DFT results

## monoclinic CaMgTeSe (space group P2₁/m)
DD-RSH-CAM with spin-orbit coupling results
calculated excess of the least direct gap over the band gap by DD-RSH-CAM: 0.02 eV

## orthorhombic ordered Cs₀.₅Na₀.₅F (space group Pnma)
DD-RSH-CAM with spin-orbit coupling results
calculated excess of the least direct gap over the band gap by DD-RSH-CAM: 0.04 eV

## orthorhombic Na₂PtSe₂ (space group Cmc2₁)
DD-RSH-CAM with spin-orbit coupling results
calculated excess of the least direct gap over the band gap by DD-RSH-CAM: 0.54 eV

## rhombohedral ScSb₃O₆(PO₄)₂ (space group R-3m)
DD-RSH-CAM with spin-orbit coupling results
calculated excess of the least direct gap over the band gap by DD-RSH-CAM: 0.08 eV

## trigonal Ca₅V₄O₁₅ (space group P321)
DD-RSH-CAM results
calculated excess of the least direct gap over the band gap by DD-RSH-CAM: 0.03 eV

## gamma-Ge3N4 (space group Fd-3m)
DD-RSH-CAM with spin-orbit coupling results
calculated excess of the least direct gap over the band gap by DD-RSH-CAM: 0.05 eV

## orthorhombic Na₂HfGeO₅ (space group P2₁2₁2₁)
DD-RSH-CAM with spin-orbit coupling results
calculated excess of the least direct gap over the band gap by DD-RSH-CAM: 0.00 eV

## SiC (space group Cmc21)
DD-RSH-CAM results
calculated excess of the least direct gap over the band gap by DD-RSH-CAM: 0.00 eV